First-principles data

NaSrP (P63/mmc); HSE06; theoretical min. direct gap: 1.92 eV
KSnAs (P6$_3$mc); optB86b-vdW; ρ: 4.07 g/cm^3; energy relative to competing phases: 22 meV atom⁻¹